DFT results

crystal & system & theory & distance from Co to N (the 3 nearest N) [Å] & stretching force constant between Co and N (the 3 nearest N) [eV/Å²] & distance from Co to N (the 4th nearest N) [Å] & stretching force constant between Co and N (the 4th nearest N) [eV/Å²] \\
\hline
GaN & substitutional Co on the Ga site (CoGa), charge -1, 3 unpaired electrons & GGA-PBEsol & 1.98 & 5.8 & 1.99 & 5.5 \\